Computed values

GGA-PBEsol gives FrLi3S2 (space group P-3m1) a m_e* of 0.38 m0.
rMS-RPBEl predicts that KNa2P (space group Pmmn) has a m_e* of 0.15 m0.
GGA-PBEsol gives Zn4HfSn3O12 (space group P-1) a m_e* of 0.22 m0.
r²SCAN gives Al3Ga5P3As4Sb (space group Pm) a m_e* of 0.12 m0.